Calculated properties

[vdW-DF-cx] Al2In4N4SbP (space group Cm): mean atomic volume = 18.0 Å^3/atom
[DFT (r2SCAN)] Mo3WCr2Pd2N2 (space group Fmmm) (remark: doubtful): mean atomic volume = 13.2 Å^3/atom